With r²SCAN+rVV10, we obtain for C10H10Cl2N2O4 in P21/c an electron density of states mass of 9.6 m_e, an effective density of conduction states at 300 K of 7.5e+20 per cm³, a distance to the next conduction band of 0.00 eV, a hole mass of 7.0 m_e, a hole density of states mass of 7.8 m_e and an effective density of valence states at 300 K of 5.5e+20 per cm³.